First-principles data

SiSbAsO7 (space group P63, No. 173)
functional: PBE+D2
remark: doubtful: it includes the strain energy of another functional's geometry
formation energy: -1.46 eV per atom

In5GaSe6, 2D slab
functional: revPBE
calculated band gap: 1.90 eV